Computed values

tetragonal intermetallic Cu2MoRu (#123) by r2SCAN → volume per atom 13.1 Å³/atom